DFT results

Calculations on off-center substitutional C on the Ni site in NiAl (nickel monoaluminide) (Pm$\bar{3}$m, No. 221) (CsCl prototype, 108 atoms in the defect-free supercell) with r²SCAN (remark: the lone C has another site of nearly the same energy) yield a second principal value P$_{2}$ of the elastic dipole tensor of 2.2 eV and a largest eigenvalue of the elastic dipole tensor of 3.6 eV.

With r²SCAN, we obtain for O off-centre on a vacant Ni site in NiSi (Pnma) (MnP type structure, 96-site supercell) a second principal value P$_{2}$ of the elastic dipole tensor of 2.2 eV and a largest eigenvalue of the elastic dipole tensor of 7.2 eV.